First-principles data

According to LDA, intermetallic Cs3KIn6 (I-4m2) (remark: doubtful: it includes the strain energy of another functional's geometry) has a mixing energy relative to Cs2In3 and K2In3 in the I4/mmm structure of 4.404 meV per atom.
At the r2SCANh+SOC level, intermetallic CsKIn3 (I4/mmm) (remark: doubtful: it includes the strain energy of another functional's geometry) shows a mixing energy relative to Cs2In3 and K2In3 in the I4/mmm structure of 3.025 meV per atom.